{"compound": "clean InP(110)", "system": "etch step *PH2 + *PH → *P + PH3(g) (PH3 forming from PH2 and a neighbouring PH; once the site has reacted with 3 HF), periodic surface cell, 1.47 nm² in area", "method": "r2SCAN+rVV10", "remark": "the saddle covers only a later part of the step", "phosphorus-hydrogen distance in the transition-state geometry, for the bond that forms [Å]": 1.80, "P-H separation at the saddle point (bond broken in the reaction) [Å]": 1.68, "P–In distance at the saddle point, shorter of two bonds broken by the reaction [Å]": 2.55, "P-In distance at the transition state, a bond that the reaction breaks, longer of two [Å]": 4.43, "lower bound on the imaginary-mode wavenumber of the transition state [cm-1]": 733}